DFT results

[DFT (LDA)] β-tin nitride: computed minimum direct band gap = 0.258 eV [experiment: Sn3N4 (γ, spinel, Fd-3m): band gap = 1.55 eV]
[DFT (LDA)] Cs2TlNiF6 [Fm-3m], under an applied pressure of 5 GPa: near-Fermi-level density of states (DOS, window half-width ≈ 0.2 eV) = 0.183 states/eV per atom, spin polarisation of the electronic states near the Fermi level = 99.96 %, largest atomic spin magnetic moment = 0.938 μ_B
[DFT (r2SCAN)] Sr4Sb2O [I4/mmm], fixed Ca4Sb2O cell: computed minimum direct band gap = 1.072 eV
[DFT-PBEsol] ScBN2 [Pmn2_1]: formation energy from the elements = -1.35 eV per atom